[transition-state theory on r2SCAN+rVV10] borosilicate glass with an atomic ratio B:Si = 4:15 (modeled as Si30B8O72), reaction Si-O + H2O → Si-OH + H-O of one molecule with one Si-O bond, at one 1.63 Å bond picked as typical, with the attacked Si bonded to 4 O, and the leaving O to 2 Si at an angle of 124° to the bond (remark: not checked against measurements; the glass is a bond-switching model; a higher saddle may lie on the way; no tunnelling or back reaction): log10 of the prefactor in s⁻¹ (including the zero-point term, 25 °C) = 12.7, log10 of the rate constant in s⁻¹ (once the molecule is beside the bond, 400 °C) = -2.0, log10 of the rate per bond in s⁻¹ (in equilibrium with the gas at 1 bar, 400 °C) = -4.6, log10 of the prefactor in s⁻¹ (including the zero-point term, 400 °C) = 11.9, log10 of the rate constant in s⁻¹ (once the molecule is beside the bond, 900 °C) = 3.7, log10 of the rate per bond in s⁻¹ (in equilibrium with the gas at 1 bar, 900 °C) = -0.4
[ωB97M-V//ωB97X-D3(BJ)] gaseous MoFCl3, name: trichlorofluoromolybdenum: change in the cation's energy on relaxing from the neutral's geometry = -0.27 eV, change in the anion's energy on relaxing from the neutral's geometry = -0.88 eV
[optB86b-vdW on r2SCAN geometries] hexagonal Zr [P6_3/mmc, #194], Co_i migration (remark: not checked against measurements; a lower path may be missing): solution energy at the highest saddle (against bulk Co) = 0.94 eV
[r2SCAN+rVV10//rev-vdW-DF2] dissociation step acacH(ad) → acac(ad) + H(ad) on the Pt(111) facet, Hacac: acetylacetone (enol), acac: acetylacetonate (remark: the same calculation in rev-vdW-DF2 missed its lab check): activation barrier from the adsorbed reactant = 0.73 eV, energy of the transition state relative to the gas-phase reactant = -0.94 eV
[rev-vdW-DF2] bilayer of MoSSe (S-Mo-Se from the bottom) sliding from AbA BaB to AbA CbC stacking, sites lettered from the bottom, anions in capitals (remark: not checked against measurements): lattice constant (fixed at the lone layer's) = 3.228 Å, change in the electrostatic potential step (vacuum above minus below) = -22.2 mV, switchable 2D polarization (half the magnitude of the change in the vertical dipole per area) = 0.098 pC/m
[HSE06-D3//r2SCAN+rVV10] SiH2(NHtBu)2 adsorbed on β-Si3N4(0001) with 6.0 OH and 6.0 NH per nm², coverage 0.67 per nm², intact (remark: not checked against measurements; the surface is metastable, as it has a lower form): adsorption energy (negative if bound) = -0.98 eV
[LAK on r2SCAN geometries] gallium zinc oxide (amorphous, 1 Ga per 1 Zn), O atom (bonded to 1 Ga and 3 Zn; 3.98 Å from the defect) at an O vacancy holding one H (charge +1; as H on metal; the missing O was bonded to 1 Ga and 3 Zn; nearest metals Zn at 1.7 Å, Zn at 1.8 Å, Zn at 2.6 Å, Ga at 3.2 Å and Ga at 3.2 Å) (remark: such values missed their lab check; a learned potential made the glass; includes a lasting rearrangement of the glass): quadrupole coupling C_Q of ¹⁷O = 2.14 MHz
[scalar-relativistic PBE0] isolated neutral N–Hf atom pair, lowest electronic state found, head-on collision, by centre-of-mass energy (remark: not checked against measurements; lacks spin-orbit coupling, which matters here): distance of closest approach (at 1 eV) = 1.329 Å, distance of closest approach (at 3 eV) = 1.290 Å, distance of closest approach (at 10 eV) = 1.194 Å, distance of closest approach (at 30 eV) = 1.047 Å, distance of closest approach (at 100 eV) = 0.847 Å
[ωB97X-D3(BJ)] gas-phase reaction SiH4 + HCl → SiH3Cl + H2: Si-H distance (reacting bond in the first reactant) = 1.48 Å, Si-H Mayer bond order (reacting bond in the first reactant) = 0.96, Hirshfeld charge on the Si in the first reactant = 0.29 e, H-Cl distance (reacting bond in the second reactant) = 1.28 Å, H-Cl Mayer bond order (reacting bond in the second reactant) = 0.99
[r2SCAN + T-matrix and Boltzmann transport] zinc-blende Ge0.5Si0.5 [F-43m, #216], Bi replacing Ge (Bi_Ge), ordered model, charge +1, no free-carrier scattering, 1e20 defects/cm³ (remark: this method missed its lab check on dopants that give free carriers; the real, disordered material conducts heat much less well): lattice thermal conductivity at 200 K = 56.5 W/(m K), lattice thermal conductivity at 400 K = 35.0 W/(m K), lattice thermal conductivity at 600 K = 26.7 W/(m K)
[harmonic transition-state theory on RPBE//rev-vdW-DF2] CH2CHCCH* → CH2CHCC* + H* on Ru(10-15): log10 of the forward rate constant in s⁻¹ (200 °C) = 12.3, log10 of the forward rate constant in s⁻¹ (300 °C) = 12.5, log10 of the forward rate constant in s⁻¹ (400 °C) = 12.6, log10 of the backward rate constant in s⁻¹ (300 °C, per site at unit coverages) = 6.8, log10 of the reaction probability per collision from the gas (300 °C) = 0.0
[ωB97X-D3(BJ)] gaseous AlH2(iPr)⁺, doublet, cation of: dihydrido(isopropyl)aluminium: Hirshfeld charge on the Al atom = 0.67 e, Hirshfeld charge on each lone H on the central Al = -0.10 e, Hirshfeld charge on the isopropyl ligand = 0.52 e, Hirshfeld spin population on the Al atom = 0.16, Hirshfeld spin population on each lone H on the central Al = 0.02, Hirshfeld spin population on the isopropyl ligand = 0.80
[LDA] monoclinic (P21/c) ZrO2 with La on 18.8% of the cation sites and compensating vacancies on 4.69% of the O sites, stress-free, one quasi-random Zr26La6O61 cell (remark: not checked against measurements): calculated band gap (counting any defect levels) = 3.67 eV
[a collision-limit estimate on ωB97M-V//PBE0-D3(BJ)] gas-phase reaction SiF3(OAc) → SiF3 + OAc (remark: not checked against measurements): log10 of an upper bound on the high-pressure rate constant in s⁻¹ (200 °C) = -39.2, log10 of an upper bound on the high-pressure rate constant in s⁻¹ (300 °C) = -28.9, log10 of an upper bound on the high-pressure rate constant in s⁻¹ (400 °C) = -21.7
[RPBE] C11b WSi2 with Cl substituted on W sites at the (114)[1-10] symmetric tilt grain boundary, one solute atom per 0.82 nm² (remark: not checked against measurements; the solute relaxes over 1 Å off that site): segregation energy from a substitutional site in bulk WSi2 (negative if bound) (most stable site) = -2.04 eV
[r2SCAN on r2SCAN+rVV10 geometries] amorphous Zn2SiO4, reaction Si-O + HF → Si-F + H-O of one molecule with one Si-O bond, lowest found in a search over such bonds (remark: barely checked against measurements; a learned potential made the glass; probably about 0.2 eV too low, to judge by coupled cluster on molecules; the search is unsure in glasses with a metal; the molecule may have easier ways to react; a higher saddle may lie on the way): transition-state energy (relative to the free gas and the empty glass) = -0.42 eV
[optB86b-vdW on r2SCAN geometries] hexagonal TaSi2 [P6_222, #180], Ta vacancy diffusion, self-diffusion (remark: not checked against measurements; activation energies built on it missed their lab check): migration barrier (in all three dimensions) = 5.38 eV
[RPBE//rev-vdW-DF2] the reaction Zn(C2H5)* + MoF5* → Zn(C2H5)F* + MoF4* on Mo(110) (remark: this method puts whole depositions too far uphill): reaction energy (each species adsorbed separately) = 0.46 eV
[r2SCAN on HSE06 geometries] quartz (SiO2) [P3_221, #154], C-vacancy pair (C_Si–Va_O), charge +1, spin 1/2, about C1 symmetry, nucleus: O with 2 Si at 1.62 Å, 1.62 Å from the atom with the most spin, the higher in isotropic coupling's size of 2 such (remark: this charge is never the stable one; in a test radical the isotropic part was over 25% off the all-electron value): isotropic ¹⁷O hyperfine coupling a = -98.3 MHz, axial ¹⁷O hyperfine coupling b (A∥ = a + 2b) = -8.48 MHz
[rev-vdW-DF2//r2SCAN+rVV10] Ir(111) with 3.9 Br/nm² on the terrace, etch step *IrBr + *Br → IrBr2(g) (the Ir is an adatom, and takes Br from the terrace), 1.02 nm² cell (remark: not checked against measurements; its electronic state is in doubt; the open-shell product is less sure): reaction energy (to the separated products) = 4.58 eV, desorption energy of the gaseous product = 4.69 eV
[r2SCAN+rVV10] F-covered amorphous HfO2 (6.7 F atoms/nm²), ligand transfer F* + HCl → Cl* + HF, which hands Cl to a top Hf atom (originally bonded to 5 F and 1 O), 1.19 nm² cell (remark: one patch of a glass that a learned potential made; the surface is metastable, as it has a lower form): Bader charge of the reacting Hf atom at the transition state = 2.81 e, Bader charge of the reacting F atom at the transition state = -0.72 e, Bader charge of the reacting H atom at the transition state = 0.51 e, Bader charge of the reacting Cl atom at the transition state = -0.51 e
[HSE] zircon-type HfSiO4, oxygen–silicon divacancy (Va_O–Va_Si), charge -3, spin 1/2, about Cs symmetry, nucleus: O with 1 Si at 1.60 Å and 2 Hf at 2.11 to 2.25 Å, 5.74 Å from the atom with the most spin: principal ¹⁷O hyperfine value (smallest in size) = -12.8 MHz, principal ¹⁷O hyperfine value (middle in size) = -12.9 MHz, principal ¹⁷O hyperfine value (largest in size) = -15.8 MHz, core-polarization part of the isotropic ¹⁷O hyperfine coupling = 0.46 MHz
[r²SCAN] amorphous In-Zn oxide (In:Zn = 5:1), O atom (bonded to 4 In; 3.09 Å from the defect) at interstitial H (charge +1; as a hydroxyl; nearest metals In at 2.6 Å, In at 2.7 Å, In at 2.9 Å, In at 3.0 Å and In at 3.2 Å) (remark: such values missed their lab check; a learned potential made the glass): quadrupole coupling C_Q of ¹⁷O = 2.30 MHz, field-gradient asymmetry η = 0.81
[r2SCAN+rVV10] layered hexagonal Al0.67Sc0.33N alloyed with Ga (50% of the cation sublattice), flat layers imposed, stress-free, one quasi-random Ga24Sc16Al8N48 cell: effective coordination number of N = 4.3, mean bond length of N = 2.033 Å